Calculated properties

PBEsol on r2SCAN+rVV10 geometries run on Ruddlesden-Popper Ba2TiO4, (001) film at 0% biaxial strain, space group Fmm2, the ideal Ruddlesden-Popper cell's axes a ≤ b (remark: not checked against measurements) finished: site-averaged aa component of the O Born effective charge tensor = -2.96 e, average Born dynamical charge of O along b = -2.96 e, mean Z*_cc(O) = -2.67 e
PBEsol on r2SCAN+rVV10 geometries run on perovskite LaLuO3, (001) film at +2% biaxial strain, space group P21/m, pseudocubic axes a ≤ b (remark: not checked against measurements) finished: site-averaged aa component of the O Born effective charge tensor = -2.70 e, average Born dynamical charge of O along b = -2.52 e, mean Z*_cc(O) = -2.71 e
PBEsol on r2SCAN+rVV10 geometries run on rutile cell of 16 TiO2 formula units with 1 O replaced with N and 1 H inserted interstitially, lowest arrangement found, stress-free, space group Cm, the ideal rutile cell's axes a ≤ b (remark: not checked against measurements; the rutile cell can't hold a distortion that may lower it) finished: site-averaged aa component of the O Born effective charge tensor = -3.06 e, average Born dynamical charge of O along b = -3.13 e, mean Z*_cc(O) = -3.77 e, site-averaged aa component of the H Born effective charge tensor = 0.54 e, average Born dynamical charge of H along b = 0.36 e, mean Z*_cc(H) = 0.35 e
PBEsol on r2SCAN+rVV10 geometries run on perovskite-type CaZrO3, (001) film at +1% biaxial strain, space group P21/m, pseudocubic axes a ≤ b (remark: not checked against measurements) finished: site-averaged aa component of the O Born effective charge tensor = -2.76 e, average Born dynamical charge of O along b = -2.69 e, mean Z*_cc(O) = -2.78 e